First-principles data

Q: What does r2SCAN with HSE06's shift give for melt-quenched amorphous GeSbSe (atomic ratio Ge:Sb:Se = 14:33:53) (remark: a learned potential made the glass)?
A: The n(1550 nm) is 3.552.

Task: estimate the r2SCAN with HSE06's shift result for melt-quenched amorphous GeSiAsTe (atomic ratio Ge:Si:As:Te = 27:12:29:32) (remark: a learned potential made the glass).
Answer: n(1550 nm) 4.229

Task: estimate the a learned potential result for melt-quenched amorphous SiAsSe (atomic ratio Si:As:Se = 11.5:37:51.5).
Answer: density ρ 3.826 g/cm3, number density 32.17 atoms/nm³ and average number of nearest neighbors per atom 2.604

Q: What does r2SCAN with HSE06's shift give for melt-quenched amorphous AgGeTeSe (atomic ratio Ag:Ge:Te:Se = 6:22:29:43) (remark: a learned potential made the glass)?
A: The n(1550 nm) is 3.273.

Task: estimate the r²SCAN result for melt-quenched amorphous Si–Mg–O–N (31 at.% Si, 11.5 at.% Mg, 25.9 at.% O and 31.7 at.% N) (remark: a learned potential made the glass).
Answer: static dielectric constant ε_0 8.32

Task: estimate the r2SCAN with HSE06's shift result for melt-quenched amorphous Zn–Mg–In–Ga–O (22.7 at.% Zn, 14.2 at.% Mg, 5.7 at.% In, 4.7 at.% Ga and 52.6 at.% O) (remark: a learned potential made the glass).
Answer: n(633 nm) 1.946

Task: estimate the r2SCAN with HSE06's shift result for melt-quenched amorphous Zr–Hf–Ti–O (18 at.% Zr, 9 at.% Hf, 6.3 at.% Ti and 66.7 at.% O) (remark: a learned potential made the glass).
Answer: theoretical optical band gap E_g from the Tauc plot 4.34 eV and n(633 nm) 2.197

Q: What does r2SCAN with HSE06's shift give for melt-quenched amorphous Hf–Sc–O–N (22.3 at.% Hf, 17.5 at.% Sc, 39.2 at.% O and 21.1 at.% N) (remark: a learned potential made the glass)?
A: The theoretical optical band gap E_g from the Tauc plot is 3.49 eV and the n(633 nm) is 2.359.